bare bixbyite Y2O3(111), reaction Y(SCH3)2* + CH3SH(g) → Y(SCH3)3* + H* (on O) at a top Y atom (originally bonded to 5 O), 1.94 nm² cell / ωB97M-V//r²SCAN+rVV10 (remark: not checked against measurements; a state may be metastable) / ΔE_rxn for the ligand-uptake step -1.62 eV
otherwise H-covered diamond(111), reaction BH2* → BH* + H* (decomposition of an adsorbed fragment; the group's H moves to a surface C atom that is two bonds from its site) at two neighbouring top atoms (C-BH2 and bare C), cell area 0.88 nm² / r²SCAN+rVV10 / zero-point-energy contribution to the activation barrier -0.09 eV / zero-point correction to the reaction energy 0.03 eV
diamond cubic Si (space group Fd-3m), Al on Si's site next to interstitial C, net spin 1 μB at charge 0 and 0 μB at charge -1, in a metastable form at charge 0 / HSE06 + one-dimensional multiphonon theory (remark: other routes probably dominate; such values missed their lab check badly, and real capture can be far faster) / σ_n(T = 300 K) for direct multiphonon capture of an electron at a defect of charge 0 2.5e-18 cm² / σ_n(T = 150 K) for direct multiphonon capture of an electron at a defect of charge 0 4e-19 cm² / σ_n(T = 450 K) for direct multiphonon capture of an electron at a defect of charge 0 1.1e-17 cm² / C_n (300 K, direct multiphonon capture, defect charge q = 0 before capture) 5.3e-11 cm³/s / activation energy of the electron capture cross-section near 300 K, charge state 0 0.09 eV
zircon-type HfSiO4, P_Si–La_Hf center, charge 0, atom: O with 1 P at 1.55 Å and 2 Hf at 2.20 to 2.30 Å, 1.5 Å from the defect / PBEsol ΔSCF on r²SCAN geometries (remark: such values missed their lab check) / ΔE_B(O 1s) relative to the perfect crystal 1.03 eV
amorphous In-Ga oxide (In:Ga = 2:1), In atom (bonded to 5 O and 1 H; to 5 O without the defect; 1.98 Å from the defect) at interstitial H (charge -1; as H on metal; nearest metals In at 1.8 Å, In at 2.0 Å, Ga at 2.7 Å, In at 3.5 Å and In at 3.6 Å) / r2SCAN (remark: such values missed their lab check, which had only other elements; a learned potential made the glass; usually not the lowest form at this charge; includes a lasting rearrangement of the glass) / ¹¹⁵In nuclear quadrupole coupling constant (C_Q) -220 MHz / electric field gradient asymmetry parameter 0.63
homogeneous gas-phase protolytic reaction between Al(CH3)(NH2)2 and NH3 producing Al(NH2)3 and CH4 / ωB97X-D3(BJ) / reacting Al-C bond length in reactant 1 1.95 Å / Mayer's bond order for the reacting aluminum-carbon bond in the first-listed reactant 1.10 / Hirshfeld partial charge on the Al atom of the first reactant 0.58 e / internuclear distance of the reacting H–N bond in the second reactant 1.01 Å / Mayer bond index for the H-N bond that reacts in the second reactant 1.00
α-cristobalite SiO2(101) with 4.9 single silanols per nm², band of the bend of OH bonded to Si (mixed with the Si-O stretch of OH bonded to Si; 3 modes per cell) at the reacting site after the step Al-O-H* + HfCl4 → Al-O-HfCl3* + HCl (earlier: AlMe3 monomer binds at O-H and loses Me as CH4, then H2O replaces the grafted group's Me with OH, releasing CH4 (twice)), 1.6 nm² cell / PBEsol (remark: not checked against measurements; the product may have lower forms; rough, from few k-points) / infrared intensity per cell, sum of the two in-plane polarizations 520 km/mol
zincblende InP, C_In defect, defect charge -1, C in a relaxed off-site position, scattering by free carriers excluded, 1e20 defects per cm³ / HSE06 (partly with r²SCAN force constants) + T-matrix and Boltzmann transport (remark: the same calculation in r2SCAN missed its lab check on dopants that give free carriers; the defect's scattering is probably a little low; rough, as its electronic state depends on the k-points) / mean phonon-defect scattering rate at 0.5 THz (force-constant perturbation only) 0.064 ns⁻¹ / mean phonon-defect scattering rate at 1 THz (force-constant perturbation only) 2.1 ns⁻¹ / mean phonon-defect scattering rate at 1.5 THz (force-constant perturbation only) 36 ns⁻¹ / mean phonon-defect scattering rate at 2 THz (force-constant perturbation only) 70 ns⁻¹ / mean phonon-defect scattering rate at 3 THz (force-constant perturbation only) 97 ns⁻¹
AlI3* → AlI2* + I* on F-precovered Al/Ir-terminated IrAl(110) (9.8 F/nm²), supercell area of 1.02 nm² / rev-vdW-DF2 (remark: this method missed its lab check on clean surfaces' barriers; the layer has a lower arrangement that the search missed; the barrier may be too high, as the path starts above the reactants' lowest state; the saddle has no imaginary mode on a rigid slab; the surface itself rearranges; the layer rearranges into a higher form than its reference, and a lower one may exist; the search may have missed a lower arrangement of the layer; may include a further rebuilding of the surface; the clean surface's value is doubtful) / difference in gas-referenced transition-state energy between the covered and clean surfaces (covered − clean) 0.21 eV
NiAl (space group Pm-3m), randomly distributed substitutional B on Al sites, 12% of Al sites, equivalent to 6.1 per 100 total lattice sites / PBEsol (remark: many defects may have changed form on relaxing) / g(E_F), electronic density of states per atom at the Fermi level 0.38 states/(eV atom)
a single Re adatom on monolayer WS2 / rev-vdW-DF2 (remark: the same calculation in r2SCAN+rVV10 missed its lab check on barriers; the adatom is metastable, as it's lower once it enters or rearranges the surface; assumes that the spin changes freely along the path) / hopping diffusion barrier E_hop along the lowest-barrier direction 1.018 eV
gas-phase dissociative electron attachment e⁻ + SnMe3(OMe) → SnMe2(OMe) + CH3⁻ / CCSD(T)//ωB97X-D3(BJ) (remark: not checked against measurements) / thermodynamic threshold (T = 0 K) 2.92 eV
interstitial H near the interface of Si3N4 on Si(111), 0.6 Å into the amorphous Si3N4 from interface 1, bonded to 1 N at charge +1, bonded to 1 Si at charge -1, Fermi level at the VBM of Si, against H2 molecules / HISS (remark: one site in one model; its rebonding leaves an atom further out short of a bond; not checked against measurements) / formation energy, charge state 0 1.68 eV
cleavage of the Si–O bond by aqueous F⁻ in the Si(OSiH3)(OH)2-OSiH3 cluster model of SiO2, microsolvated by 4 extra waters, 1 mol/L etchant, associative route / B3LYP-D4/C-PCM (remark: this method missed its lab check) / free energy rise between the two structures that determine the ωB97M-V barrier (25 °C) 70.3 kJ mol⁻¹
C-on-S substitutional defect in unsupported monolayer 2H-MoS2 subjected to 2% equibiaxial compression / HSE06 / most stable charge state for E_F at midgap 0.00 e / maximum stable defect charge q_max 0.00 e / minimum stable charge state -1 e
2H-WS2 (P63/mmc) with a substitutional Hf_W density of 7.7×10²⁰ cm⁻³ (4.17% of the W sublattice), bulk layered host at its undoped r2SCAN+rVV10 lattice constants, regularly spaced neutral dopants, without spin-orbit effects / HSE06 on r²SCAN+rVV10 geometries (remark: not checked against measurements; one dopant per cell can't show mixed charge states) / host-band free-carrier density normalised to the dopant density 0.00
reaction chd* → cyclo[CH2CHCHCHCHCH]* + H* on Rh(111) precovered with 9.9 F per nm², 1.01 nm² cell, chd: 1,3-cyclohexadiene / harmonic transition-state theory on rev-vdW-DF2 (remark: this method missed its lab check on clean surfaces' barriers; may be too fast, as any rise to the separated fragments isn't counted) / log10 of the forward rate constant in s⁻¹ at 200 °C 12.8 / log10 of the forward rate constant in s⁻¹ at 300 °C 12.9 / log10 of the forward rate constant in s⁻¹ at 400 °C 12.9
α-Al2O3, Ge_Al–Ca_Al center, charge -1, spin 1/2, about C3 symmetry, nucleus: O with 3 Al at 1.82 to 1.94 Å and 1 Ge at 2.05 Å, 2.05 Å from the atom with the most spin, mean of 3 alike / DD-PBE0 on HSE06 geometries (remark: this charge is never the stable one) / ¹⁷O A_iso -134 MHz / electron–nuclear dipolar coupling constant T for ¹⁷O (A∥ = A_iso + 2T) -19.1 MHz / electric quadrupole interaction constant eQV_zz/h of O-17 2.43 MHz / ∫(ρ↑ − ρ↓) dV over the atom's Voronoi cell 0.117 electrons
lone yttrium atom on a free-standing one-layer 1H-MoTe2 membrane with one missing Te atom in the top face, adsorption site on approach from below / r²SCAN+rVV10 (remark: this method missed its lab check) / out-of-plane position relative to the sheet center plane -3.67 Å
beta-Ga2O3, V_Ga–Mg_Ga center, 4-fold O-coordinated Ga site (mean distance 1.84 Å) and 6-fold O-coordinated Ga site (mean distance 2.00 Å), total magnetic moment 2 μB for q = -2 and 1 μB for q = -3, metastable configuration for q = -2 / r2SCAN (remark: the pair isn't bound at some charges; an unsure charge correction; the host also self-traps holes; its two charges lie on unlike sites; such energies were too low in their lab check) / vertical emission energy for radiative capture of a hole by the defect in charge state -3 0.50 eV / vertical hole photoionization energy of the defect in charge state -2 2.15 eV
homogeneous gas-phase protolytic reaction between Ta(CH3O)3(OH)2 and H2O producing Ta(CH3O)2(OH)3 and CH3OH / ωB97M-V//ωB97X-D3(BJ) / ratio of the Eckart tunneling-corrected to the uncorrected rate constant for the highest TS at 100 °C 1 / ratio of the Eckart tunneling-corrected to the uncorrected rate constant for the highest TS at 200 °C 1 / ratio of the Eckart tunneling-corrected to the uncorrected rate constant for the highest TS at 300 °C 1 / ratio of the Eckart tunneling-corrected to the uncorrected rate constant for the highest TS at 400 °C 1
ferroelectric SrBi2Ta2O9, Ir_Sr defect, atoms exchanged with reservoirs of the pure elements / r²SCAN with HSE06 band edges (remark: not checked against measurements) / formation energy for E_F in the middle of the band gap 8.44 eV / stable charge state q at midgap E_F 1 e
6-fold site of α-AlF3(01-12), reaction Al(OiPr)2* + F* + iPrOH(g) → Al(OiPr)3* + HF(g) at a top Al atom (originally bonded to 6 F), 1.92 nm² supercell / rev-vdW-DF2//r²SCAN+rVV10 (remark: not checked against measurements; a state may be metastable) / ΔE_rxn for the ligand-uptake step 1.26 eV
amorphous Ga-Zn mixed oxide with a molar Ga-to-Zn ratio of 5:1, Ga atom (bonded to 4 O at 1.80 to 1.93 Å), undefected host, quenched structure no. 7 / r²SCAN with semicore states (remark: such values missed their lab check; a learned potential made the glass) / gallium-71 quadrupolar coupling C_Q -21.1 MHz